At the GGA-PBEsol level, CsCl-type ZnMn (fixed MnAl cell) (remark: without LO-TO splitting) shows an ω_max(Γ) of 264 cm^-1.
At the GGA-PBEsol level, Au₄KCs₃ in Pm-3m, No. 221 (fixed Cs₃RbAu₄ cell) shows a calculated smallest direct gap of 1.385 eV.